{"compound": "bixbyite In2O3", "system": "pair made of substitutional zinc on the indium site and substitutional tin on the indium site, charge +1, spin 1/2, on the In site with 6 O at a mean 2.19 Å and the In site with 6 O at a mean 2.19 Å, about C1 symmetry, nucleus: In with 6 O at 2.12 to 2.26 Å, 2.26 Å from the atom with the most spin", "method": "HSE06", "remark": "a lower, rearranged state exists", "quadrupolar coupling constant CQ of ¹¹⁵In [MHz]": 170, "EFG asymmetry (Vxx − Vyy)/Vzz": 0.53, "spin density integrated over the atom's Voronoi cell [electrons]": -0.006, "s-orbital spin population in the atom's PAW sphere [electrons]": -0.003, "p-projected spin magnetization within the atom's PAW sphere [electrons]": -0.005, "d-orbital spin population in the atom's PAW sphere [electrons]": -0.001}